Within DFT-r2SCAN, Pd2Au (I4/mmm) is found to have a bulk modulus B0 of 175 GPa.